At the hybrid DFT (HSE06) level, monoclinic Ga2 Nb1 O8 Ta1 (Cm, #8) shows a theoretical band gap of 5.2 eV.

At the HISS level, SnZr3 (I4/mmm) shows a theoretical band gap of 0.0 eV. In experiments on SnZr3 (A15, Pm-3n), the band gap is 0 eV (a metal, no gap).